Computed values

According to HSE06 ΔSCF on r2SCAN+rVV10 geometries, a surface Hf atom (bonded to 6 O, and to O of the adsorbate; 1.1 Å below the adsorbate-free surface's top heavy atom) beside intact adsorbed MeOH on clean monoclinic HfO2(001) surface (θ = 0.95 nm⁻²) (remark: its lab check passed, but had no case like this; the surface is metastable, as it has a lower form; at best metastable, as a reacted form is lower; less sure for a transition metal in a compound) has a Hf 4f7/2 relative binding energy (substrate line set to zero) of 0.13 eV.